First-principles data

Task: estimate the optB88-vdW//rev-vdW-DF2 result for MoOI adsorbed on Mo/Si-terminated tetragonal MoSi2(110) (remark: the same calculation in rev-vdW-DF2 missed its lab check).
Answer: adsorption energy E_ads (negative = bound) -5.57 eV and formation energy ΔE_f with respect to solid molybdenum and gaseous HI, H2O and H2 -2.42 eV

Task: estimate the r2SCAN result for Mo3Si (trimolybdenum silicide) [#223] (remark: not checked against measurements).
Answer: bulk ballistic G/A along [10-1] (T = 300 K) 0.781 ×10¹⁵ S/m²

Task: estimate the HSE06 + Boltzmann transport with a constant mean free path result for LuNiGe3 [Cmmm] (r2SCAN structure, axes c < a < b) (remark: the same calculation in r2SCAN missed its lab check; a component's sign depends on the scattering that is assumed; so anisotropic that a polycrystal's value can lie far from the mean).
Answer: ordinary R_H at 295 K (H ∥ a, low-field limit, negative if electron-like) -0.681 ×10⁻¹⁰ m³/C, ordinary R_H at 295 K (H ∥ b, low-field limit, negative if electron-like) 4.66 ×10⁻¹⁰ m³/C, ordinary part of the weak-field Hall coefficient at 295 K for H//c (R_H < 0 if electron-like) -2.70 ×10⁻¹⁰ m³/C and orientationally averaged weak-field ordinary Hall coefficient at 295 K 0.426 ×10⁻¹⁰ m³/C

Q: What does r2SCAN give for an O atom (bonded to 2 In and 1 Ga; 2.93 Å from the defect) at interstitial H (charge +1; as a hydroxyl; nearest metals In at 2.5 Å, In at 2.6 Å, In at 2.7 Å, Zn at 2.9 Å and Ga at 3.2 Å) in amorphous InGaZnO4 of low density (4.75 g/cm³) (remark: such values missed their lab check; a learned potential made the glass)?
A: The electric quadrupole coupling constant C_Q of the O-17 nucleus is 5.24 MHz and the EFG asymmetry parameter η is 0.38.

Q: What does rev-vdW-DF2 give for Mo(cyclo-CCHCHCHCH)(CH2CHCH2)(CO)2 adsorbed on the Mo(321) surface (remark: this method missed its lab check)?
A: The formation energy ΔE_f with respect to solid molybdenum and gaseous CH4, H2O and H2 is 6.67 eV.

Task: estimate the PBEsol result for anatase TiO2 with 1 La for Ti and 1 interstitial Li in 8 formula units (lowest arrangement found, stress-free, space group P1, the ideal anatase cell's axes a ≤ b) (remark: not checked against measurements).
Answer: cell parameter a 3.799 Å, lattice constant b 3.891 Å, cell parameter along the c axis 10.210 Å, V per formula unit 37.72 Å³ and greatest deviation of any interaxial angle from 90° 0.4 deg

Q: What does HSE06 ΔSCF on r2SCAN geometries give for S on O's site in rutile SnO2 [P42/mnm] (charge 0, atom: O with 3 Sn at 2.03 to 2.10 Å, 2.8 Å from the defect) (remark: such values missed their lab check)?
A: The O 1s core-level shift relative to the perfect crystal is -0.24 eV.

Q: What does HSE06 + Boltzmann transport with a constant relaxation time give for V3B4 [#71] (r2SCAN structure, axes a < b < c) (remark: the same calculation in r2SCAN missed its lab check on Hall coefficients for a constant mean free path)?
A: The ordinary R_H at 295 K (H ∥ a, low-field limit, negative if electron-like) is -3.81 ×10⁻¹⁰ m³/C, the ordinary R_H at 295 K (H ∥ b, low-field limit, negative if electron-like) is -0.765 ×10⁻¹⁰ m³/C, the ordinary part of the weak-field Hall coefficient at 295 K for H//c (R_H < 0 if electron-like) is -1.93 ×10⁻¹⁰ m³/C and the orientationally averaged weak-field ordinary Hall coefficient at 295 K is -2.17 ×10⁻¹⁰ m³/C.